Computed values

According to transition-state theory on HSE06-D3(BJ)//r2SCAN+rVV10, the reaction Ru(tmm)(CO)3 → Ru(tmm)(CO)2* + CO (Ru(tmm)(CO)3 = tricarbonyl(trimethylenemethane)ruthenium) at a full inhibitor layer of octylphosphonic acid (bound by OctPO3H2 + OH* → PC8H18O3* + H2O; 4.1 per nm²), less one molecule per cell, on amorphous SiO₂ with 4.1 OH per 100 Å² of surface (at a gas pressure of 10 Pa, in a 1.45 nm² simulation cell) (remark: not checked against measurements; a higher saddle may lie on the way; from a constrained structure, not a true saddle; one patch of a glass that a learned potential made; the reference layer relaxed to a lower form; the separated products may be too high; the slab has a lower form; with estimated vibrations) has a log10 of the net rate per site in s⁻¹ at 150 °C, ignoring competing reactions of -25.4, a log10 of the net rate per site in s⁻¹ at 250 °C, ignoring competing reactions of -20.9 and a log10 of the net rate per site in s⁻¹ at 350 °C, ignoring competing reactions of -17.8.
According to transition-state theory on rev-vdW-DF2//r2SCAN+rVV10, the reaction [C6H5N]H* + Hf(NMe2)4 → [C6H5N]Hf(NMe2)3* + HNMe2 (Hf(NMe2)4 = tetrakis(dimethylamido)hafnium) at a full inhibitor layer of aniline (bound by aniline → C6H6N* + H*; 1.7 per nm²), less one molecule per cell, on bare a-HfO₂ (at a gas pressure of 10 Pa, in a 1.19 nm² simulation cell) (remark: not checked against measurements; one patch of a glass that a learned potential made; the reference layer relaxed to a lower form; with estimated vibrations) has a log10 of the net rate per site in s⁻¹ at 150 °C, ignoring competing reactions of -0.6, a log10 of the net rate per site in s⁻¹ at 250 °C, ignoring competing reactions of 2.0 and a log10 of the net rate per site in s⁻¹ at 350 °C, ignoring competing reactions of 3.6.
According to transition-state theory on r2SCAN+rVV10, the reaction AlCl3 → AlCl2* + Cl* at a full inhibitor layer of butanethiol (bound by BuSH → C4H9S* + ½ H2; 6.1 per nm²), less one molecule per cell, on bare W(110) (1.48 nm² cell, gas at 10 Pa) (remark: not checked against measurements; from a constrained structure, not a true saddle; the inhibitors move aside, over an unknown barrier; the rate leaves out the wait in a deeper state, so may be far too fast; the reference layer relaxed to a lower form; the top may be a constrained point on the way into the layer; with estimated vibrations) has a log10 of the net rate per site in s⁻¹ at 150 °C, ignoring competing reactions of -5.3, a log10 of the net rate per site in s⁻¹ at 250 °C, ignoring competing reactions of -4.3 and a log10 of the net rate per site in s⁻¹ at 350 °C, ignoring competing reactions of -3.6.
According to transition-state theory on r2SCAN+rVV10, the reaction ZnEt2 → ZnEt* + Et* (ZnEt2 = diethylzinc) at a full inhibitor layer of butanethiol (bound by BuSH → C4H9S* + ½ H2; 5.6 per nm²), less one molecule per cell, on clean TiN(100) (at a gas pressure of 10 Pa, in a 1.78 nm² simulation cell) (remark: not checked against measurements; from a constrained structure, not a true saddle; other bonds change too; the inhibitors move aside, over an unknown barrier; the product can fall back, so it assumes a further step that takes 1 s; the reference layer relaxed to a lower form; the top may be a constrained point on the way into the layer; with estimated vibrations) has a log10 of the net rate per site in s⁻¹ at 150 °C, ignoring competing reactions of -9.4, a log10 of the net rate per site in s⁻¹ at 250 °C, ignoring competing reactions of -10.2 and a log10 of the net rate per site in s⁻¹ at 350 °C, ignoring competing reactions of -10.7.
According to transition-state theory on r2SCAN+rVV10, the reaction [C5H6O2]H* + CoCp2 → [C5H6O2]Co(C5H5)* + CpH (CoCp2 = bis(cyclopentadienyl)cobalt) at a full inhibitor layer of acetylacetone (enol) (bound by Hacac → C5H7O2* + ½ H2; 2.5 per nm²), less one molecule per cell, on clean ruthenium (0001) surface (at a gas pressure of 10 Pa, in a 1.57 nm² simulation cell) (remark: not checked against measurements; a structure isn't fully relaxed; from a constrained structure, not a true saddle; the final products' energy is unknown; with estimated vibrations) has a log10 of the net rate per site in s⁻¹ at 150 °C, ignoring competing reactions of -15.4, a log10 of the net rate per site in s⁻¹ at 250 °C, ignoring competing reactions of -12.4 and a log10 of the net rate per site in s⁻¹ at 350 °C, ignoring competing reactions of -10.5.
At the transition-state theory on r2SCAN+rVV10 level, the reaction Ru(dmpd)2 → C14H21Ru* + H* (by C-H scission; Ru(dmpd)2 = bis(2,4-dimethylpentadienyl)ruthenium) at a full inhibitor layer of butanethiol (bound by BuSH → C4H9S* + ½ H2; 6.1 per nm²), less one molecule per cell, on clean copper (111) surface (at a gas pressure of 10 Pa, in a 1.48 nm² simulation cell) (remark: not checked against measurements; a higher saddle may lie on the way; a product has no bond to the surface, and might desorb; a surface atom is drawn up, over an unknown barrier; an unconfirmed saddle; assumes that the H is carried off; with estimated vibrations) shows a log10 of the net rate per site in s⁻¹ at 150 °C, ignoring competing reactions of -38.5, a log10 of the net rate per site in s⁻¹ at 250 °C, ignoring competing reactions of -31.3 and a log10 of the net rate per site in s⁻¹ at 350 °C, ignoring competing reactions of -26.4.
At the transition-state theory on optB88-vdW//r2SCAN+rVV10 level, the reaction Ru(PhEt)(Et-chd) → Ru(PhEt)* + Et-chd (Ru(PhEt)(Et-chd) = (1-ethyl-1,4-cyclohexadiene)(ethylbenzene)ruthenium) on F-terminated amorphous Al₂O₃ (7.2 F nm⁻²) (at a gas pressure of 10 Pa, in a 1.11 nm² simulation cell) (remark: r2SCAN+rVV10 missed its lab check on sticking probabilities; a higher saddle may lie on the way; a lower path may exist; crowded by its periodic images; one patch of a glass that a learned potential made; the saddle may be that of another motion; the slab has a lower form) shows a log10 of the net rate per site in s⁻¹ at 150 °C, ignoring competing reactions of -9.3, a log10 of the net rate per site in s⁻¹ at 250 °C, ignoring competing reactions of -4.9, a log10 of the net rate per site in s⁻¹ at 350 °C, ignoring competing reactions of -3.8 and a log10 of the net rate per site in s⁻¹ at 450 °C, ignoring competing reactions of -3.2.